Formula; Symmetry; System; experiment; Functional; Result
AsBInP; Pmm2; -; -; PET-OMat-S (machine-learned potential); wavenumber of the lowest-lying optical phonon at the Brillouin zone centre (negative if imaginary) 85.52 cm-1
InAlSb2; R3m; +4.5% shear strain between [1-100] and [0001]; -; PET-OMat-S (machine-learned potential); wavenumber of the lowest-lying optical phonon at the Brillouin zone centre (negative if imaginary) 36.15 cm-1
GeSi₂Sn; Pmm2; sheared by +4.5% between the [100] and [001] axes; -; DFT (LDA); wavenumber of the lowest-lying optical phonon at the Brillouin zone centre (negative if imaginary) 75.01 cm-1
K2TaVS6; P4/mmm; -; -; SevenNet-0 (machine-learned potential); wavenumber of the lowest-lying optical phonon at the Brillouin zone centre (negative if imaginary) -280.7 cm-1
CoNi₆Pt; P4/mmm; -; -; PET-OMat-S (machine-learned potential); wavenumber of the lowest-lying optical phonon at the Brillouin zone centre (negative if imaginary) 114.9 cm-1
CrMoN₂; P4/mmm; -; -; PET-OMat-S (machine-learned potential); wavenumber of the lowest-lying optical phonon at the Brillouin zone centre (negative if imaginary) -223.5 cm-1
HgK₂Te₄Ti; I4̄2m; (001)-plane biaxial strain: -3%; -; MACE-MPA-0+D3(BJ) (machine-learned potential); wavenumber of the lowest-lying optical phonon at the Brillouin zone centre (negative if imaginary) 21.91 cm-1
AlAs₃Ga₃P; Pm; -; -; PET-OMAD-S (machine-learned potential); wavenumber of the lowest-lying optical phonon at the Brillouin zone centre (negative if imaginary) 66.45 cm-1
O₈Si₃Sn; Immm; -; -; MACE-MPA-0 (machine-learned potential); wavenumber of the lowest-lying optical phonon at the Brillouin zone centre (negative if imaginary) 26.76 cm-1
MnNiV₂; P4/mmm; -; -; SevenNet-l3i5 (machine-learned potential); wavenumber of the lowest-lying optical phonon at the Brillouin zone centre (negative if imaginary) 161.9 cm-1
Mg₂O₃Zn; I4/mmm; uniaxially strained by -1.6% along [100]; -; rigid-ion Morse (force field); wavenumber of the lowest-lying optical phonon at the Brillouin zone centre (negative if imaginary) 169.5 cm-1
Pb₃S₂Se; P3̄m1; -; -; DFT-PBE; wavenumber of the lowest-lying optical phonon at the Brillouin zone centre (negative if imaginary) 33.90 cm-1
ZnSe (zinc monoselenide); P6₃mc; keeping the ZnS lattice; "unstrained ZnSe (F-43m): refractive index = 2.4 (at 2500 nm); unstrained ZnSe (cubic, F-43m): electronic permittivity = 5.9"; DFT-PBE; "wavenumber of the lowest-lying optical phonon at the Brillouin zone centre (negative if imaginary) 27.87 cm-1; average electronic part of the relative permittivity 6.898; directionally averaged long-wavelength refractive index 2.626"
Li2AgAl; Fm-3m; -; -; vdW-DF2; wavenumber of the lowest-lying optical phonon at the Brillouin zone centre (negative if imaginary) 123.1 cm-1
H₂KNaO₂; Pm; -; -; SevenNet-l3i5+D3(BJ) (machine-learned potential); wavenumber of the lowest-lying optical phonon at the Brillouin zone centre (negative if imaginary) -193.4 cm-1
Al₂GaInN₄; Cm; uniaxially strained by -2.4% along [010]; -; DFT-PBEsol; "wavenumber of the lowest-lying optical phonon at the Brillouin zone centre (negative if imaginary) 109.7 cm-1; average electronic part of the relative permittivity 5.595; directionally averaged long-wavelength refractive index 2.365"
O₆Pb₂SnTi; Pmm2; -; -; MACE-MPA-0 (machine-learned potential); wavenumber of the lowest-lying optical phonon at the Brillouin zone centre (negative if imaginary) -156.8 cm-1
GeSi3; Pmn21; +1.5% biaxial strain in the (010) plane; -; GFN1-xTB (tight binding); wavenumber of the lowest-lying optical phonon at the Brillouin zone centre (negative if imaginary) 83.91 cm-1
NaBiS₂ (sodium bismuth disulfide); R3̄m; (0001)-plane biaxial strain: -1.5%; -; PET-OMAD-S (machine-learned potential); wavenumber of the lowest-lying optical phonon at the Brillouin zone centre (negative if imaginary) 97.05 cm-1
Co₃FeNi; Cm; -; -; PET-OMat-S (machine-learned potential); wavenumber of the lowest-lying optical phonon at the Brillouin zone centre (negative if imaginary) 133.7 cm-1
Sc5Al3N8; P2/m; Pm order with 54% unlike pairs; -; MACE-MPA-0 (machine-learned potential); wavenumber of the lowest-lying optical phonon at the Brillouin zone centre (negative if imaginary) -114.8 cm-1
WMoO6; P4cc; -0.5% biaxial strain in the (100) plane; -; DFT-PBEsol; wavenumber of the lowest-lying optical phonon at the Brillouin zone centre (negative if imaginary) -189.8 cm-1
Cs2Pb2Cl3I3; P-4m2; -; -; DFT-PBE; "wavenumber of the lowest-lying optical phonon at the Brillouin zone centre (negative if imaginary) -84.64 cm-1; average electronic part of the relative permittivity 4.537; directionally averaged long-wavelength refractive index 2.130"
LaO₆Pb₂Ta; C2/m; -; -; MACE-MPA-0 (machine-learned potential); wavenumber of the lowest-lying optical phonon at the Brillouin zone centre (negative if imaginary) -47.14 cm-1